DFT results

When the reaction N-H* + GeCl4 → N-GeCl3* + HCl on amorphous Si2N2O with 1.7 NH2, 3.4 OH and 3.4 NH per nm² (1.18 nm² cell, gas at 10 Pa) is calculated with transition-state theory on HSE06-D3(BJ)//r2SCAN+rVV10 (remark: r2SCAN+rVV10 missed its lab check on sticking probabilities; includes a surface proton's move; its edge-sharing tetrahedra may be unusually reactive; one patch of a glass that a learned potential made; the slab has a lower form), the Arrhenius activation energy of the reaction from the adsorbed state (250 °C) is 0.66 eV and the log10 of the rate constant of the reaction from the adsorbed state in s⁻¹ (250 °C) is 6.3.
When a Ga atom (bonded to 4 O; 3.73 Å from the defect) at interstitial H (charge -1; as a hydroxyl; nearest metals Ga at 2.4 Å, In at 2.5 Å, Zn at 2.5 Å, In at 2.8 Å and In at 2.8 Å) in amorphous phase of InGaZnO₄ (270 K/ps quench) is calculated with HSE06 on r2SCAN geometries (remark: such values missed their lab check; a learned potential made the glass; metals trap two of the electrons, and in HSE06 such forms are almost never as stable as charge +1; includes a lasting rearrangement of the glass), the quadrupole coupling C_Q of ⁷¹Ga is -17.9 MHz.
We ran r2SCAN on r2SCAN+rVV10 geometries on a polar o-phase (Pca21) HfO₂ (010) film with 3 layers of metal ions and vacuum on both sides (bare slab, polar direction along c) (remark: not checked against measurements) and found that its energy of the crystal that it was cut from relative to the bulk monoclinic (P21/c) phase is 61.7 meV per cation.
We ran r2SCAN+rVV10 on an isolated W adatom on W(110) with in-surface Pd at a concentration of 1/4 ML (remark: the added element's arrangement is assumed) and found that its distance to the nearest W atom (at the easiest hop's saddle) is 2.31 Å, its height above the clean surface's outermost atom (at the easiest hop's saddle) is 1.74 Å, its Bader charge (at the easiest hop's saddle) is 0.08 e and its magnitude of its Hirshfeld spin moment (at the easiest hop's saddle) is 0.00 μB.